Simulation summary

Formula & Symmetry & Theory & EFG V$_{zz}$ (Mg) [×10²¹ V/m²] & Magnesium electric field gradient (EFG) asymmetry parameter & Magnitude of the Mg quadrupole coupling constant [MHz] & Highest ν$_{NQR}$(Mg) [MHz] & EFG V$_{zz}$ (Al) [×10²¹ V/m²] & Aluminum electric field gradient (EFG) asymmetry parameter \\
\hline
SrMgAl & Imm2 & r2SCAN meta-GGA & 1.91 & 0.15 & 9.18 & 2.74 & 0.97 & 0.38 \\